First-principles data

the N adatom on Ru(0001) at an initial EtCp coverage of 1.9 nm⁻² (in-plane cell area 1.59 nm²) was studied in r2SCAN+rVV10//rev-vdW-DF2 (remark: the same calculation in rev-vdW-DF2 missed its lab check on clean surfaces), where its formation energy w.r.t. NH3(g) + H2(g) equals -0.27 eV.

the fluorine-on-oxygen substitutional defect in InGaZnO4 (amorphous, 270 K/ps cooling) (O site, original bond lengths 1.80 Å (Ga), 2.16 Å (In), 2.17 Å (In), Fermi energy at the CBM, relative to ½F2 and ½O2) was studied in DD-PBE0 (remark: a learned potential made the glass; not checked against measurements; one site in one model), where its E^f (q = +1) equals 0.05 eV and its E^f (q = -1) equals -0.23 eV.

AlBr2 adsorbed on Mo(110) was studied in RPBE//rev-vdW-DF2 (remark: the same calculation in rev-vdW-DF2 missed its lab check; some starts fell apart, so it may be short-lived), where its formation energy, ΔE_form, using solid Al, HBr gas and H2 gas as references equals -3.09 eV.

the CCC/Rh(111) adsorption system was studied in RPBE//rev-vdW-DF2 (remark: the same calculation in rev-vdW-DF2 missed its lab check), where its formation energy w.r.t. CH4(g) + H2(g) equals 6.14 eV.